With PET-OMat-S (machine-learned potential), we obtain for the neutral point defect V_{Mg} in Li-Mg compound Li2Mg (space group Cmcm) (36-atom cell, Li-rich) an E_f of 0.5 eV.
Calculations on the neutral point defect V_{Zr} in ordered Hf0.5Zr0.5O2 (space group P-4m2) (24-atom cell, from the pure elements) with PET-OMat-S (machine-learned potential) yield an E_f of 16.1 eV.
Calculations on the neutral point defect V_{Se} (site 6 of 6) in InSb3Se6 (space group Cm) (30-atom cell, from the pure elements) with LDA (remark: doubtful: it includes the strain energy of another functional's geometry) yield an E_f of 1.7 eV.
With optB88-vdW, we obtain for the neutral point defect Al_{Y} in yttrium aluminum oxide (YAlO3) (space group Imma) (40-atom cell, from the pure elements) (remark: doubtful: it includes the strain energy of another functional's geometry) an E_f of 3.6 eV.
With RPBE, we obtain for the neutral point defect V_{O} (site 1 of 3) in aluminum oxide (Al2O3) (space group R3m) (35-atom cell, Al-rich) (remark: doubtful: it includes the strain energy of another functional's geometry) an E_f of 0.4 eV.
Calculations on the neutral point defect Te_{Se} in ordered AlTe0.5Se0.5 (space group R3m) (28-atom cell, from the pure elements) with PBE+D3(BJ) yield an E_f of 0.6 eV.
With r2SCAN, we obtain for the neutral point defect V_{Sn} in magnesium tin nitride (MgSnN2) (space group P-6m2) (32-atom cell, from the pure elements) (remark: doubtful: it includes the strain energy of another functional's geometry) an E_f of 7.5 eV.
With PBE+D3(BJ), we obtain for the neutral point defect Ge_{Si} in ordered Sn0.25Ge0.25Si0.5O2 (space group Cmmm) (24-atom cell, from the pure elements) an E_f of 3.1 eV.
With PBE, we obtain for the neutral point defect V_{C} (site 2 of 3) in zirconium tungsten carbide (Zr4WC5) (space group R-3m) (30-atom cell, from the pure elements) an E_f of 1.0 eV.
With PBEsol+D3, we obtain for the neutral point defect Au_{S} in gold sulfide (Au2S) (space group Pn-3m) (24-atom cell, Au-rich) (remark: doubtful: it includes the strain energy of another functional's geometry) an E_f of 5.7 eV.
With PBE, we obtain for a neutral O vacancy (3-fold site) in SrBe3O4 (space group P-62c) (48-atom cell, from the pure elements) an E_f of 6.9 eV.
Calculations on a neutral S-on-W antisite (next to 3 S and 3 Se) in Nb2W2S5Se3 (space group P3m1) (36-atom cell, from the pure elements) with r2SCAN+rVV10 (remark: doubtful: it includes the strain energy of another functional's geometry) yield an E_f of 5.8 eV.
With PW91, we obtain for the neutral point defect V_{Sr} in strontium ruthenium niobium oxide (Sr2RuNbO6) (space group I4/m) (30-atom cell, from the pure elements) (remark: doubtful: it includes the strain energy of another functional's geometry) an E_f of 5.3 eV.
Calculations on a neutral In vacancy (site 2 of 3) in In3GaO6 (space group R3) (40-atom cell, from the pure elements) with PBEsol yield an E_f of 8.6 eV.
With RPBE, we obtain for the neutral point defect Li_{i} in ordered InGa0.5Al0.5O3 (space group P-6m2) (30-atom cell, from the pure elements) (remark: doubtful: it includes the strain energy of another functional's geometry) an E_f of 1.0 eV.
Calculations on a neutral F vacancy in LiF (space group Fm-3m) (32-atom cell, Li-rich) with PET-OMat-S (machine-learned potential) yield an E_f of 1.0 eV.
With LDA, we obtain for a neutral H interstitial in TiS2 (space group P-3m1) (27-atom cell, S-rich) (remark: doubtful: it includes the strain energy of another functional's geometry) an E_f of -0.1 eV.
With PBE+D3(BJ), we obtain for a neutral N vacancy in AlBNP (space group R3m) (28-atom cell, from the pure elements) an E_f of 5.0 eV.
Calculations on a neutral H interstitial in Cd2HgS2Se (space group P3m1) (24-atom cell, from the pure elements) with PBE yield an E_f of 0.8 eV.
Calculations on the neutral point defect V_{Be} in Be (space group P63/mmc) (36-atom cell, from the pure elements) with SCAN (remark: doubtful: it includes the strain energy of another functional's geometry) yield an E_f of 1.0 eV. Measurements on Be (hcp, P63/mmc) find a vacancy formation energy of 0.86 eV.
With PBEsol, we obtain for the neutral point defect V_{W} (next to 6 Mo and 2 W) in ordered W0.375Mo0.625 (space group Pmmm) (32-atom cell, W-rich) (remark: doubtful: it includes the strain energy of another functional's geometry) an E_f of 3.6 eV.
With TPSS, we obtain for the neutral point defect V_{Se} (6-fold site) in barium selenide (BaSe3) (space group P-421m) (32-atom cell, Se-rich) (remark: doubtful: it includes the strain energy of another functional's geometry) an E_f of 0.9 eV.
With r2SCAN, we obtain for the neutral point defect V_{Ru} in ordered Ba0.5Sr0.5RuO3 (space group Imm2) (30-atom cell, from the pure elements) (remark: doubtful: it includes the strain energy of another functional's geometry) an E_f of 1.8 eV.
Calculations on the neutral point defect Si_{Ni} in platinum nickel silicide (PtNiSi) (space group I-4m2) (24-atom cell, from the pure elements) with PBE yield an E_f of 1.9 eV.
Calculations on the neutral point defect Si_{Ge} in ordered ZnGe0.5Si0.5N2 (space group Pc) (32-atom cell, from the pure elements) with revPBE+D3 (remark: doubtful: it includes the strain energy of another functional's geometry) yield an E_f of -2.4 eV.
Calculations on a neutral Ti-on-Hf antisite in HfTi2 (space group P-3m1) (24-atom cell, Ti-rich) with PBE (remark: doubtful: it includes the strain energy of another functional's geometry) yield an E_f of -0.1 eV.
With LDA, we obtain for the neutral point defect V_{W} in TaWS2Se2 (space group P-6m2) (24-atom cell, from the pure elements) (remark: doubtful: it includes the strain energy of another functional's geometry) an E_f of 6.2 eV.
With r2SCAN, we obtain for a neutral O interstitial in marcasite FeTe2 (space group Pnnm) (24-atom cell, Te-rich) an E_f of 0.1 eV.
With PBE, we obtain for the neutral point defect V_{Zn} in B2 AuZn (32-atom cell, Au-rich) an E_f of 0.1 eV.
With SevenNet-0+D3(BJ) (machine-learned potential), we obtain for a neutral Mo vacancy (next to 2 S and 4 Se) in WMo2S3Se3 (space group Cm) (27-atom cell, from the pure elements) an E_f of 3.9 eV.
With MACE-MPA-0 (machine-learned potential), we obtain for a neutral Si interstitial in ScInSi2O7 (space group C2) (33-atom cell, from the pure elements) an E_f of 3.3 eV.
Calculations on a neutral Sc-on-In antisite (site 2 of 2) in ScInN2 (space group P2/m) (24-atom cell, from the pure elements) with r2SCAN yield an E_f of -4.5 eV.